- HfSnSe$_2$Te$_2$ (space group P2/m), 2D sheet, 1 layer: RPBE electron work function 5.41 eV
- antifluorite Li2Te (space group Fm-3m), (111) surface, 3.7 Å film: PBE+D3(BJ)+SOC E$_{vac}$ − E$_{CBM}$ 1.59 eV
- Mg$_5$Zn$_2$Se$_7$ (space group Immm): DFT-LDA average volume per atom 19.5 Å3/atom
- orthorhombic calcium dichloride(010) slab (space group Pnnm), 9.6 Å film: DFT (PBEsol) E$_{vac}$ − E$_{VBM}$ 7.81 eV